[rev-vdW-DF2] AlBNAs (Amm2): electron effective mass = 0.54 m_e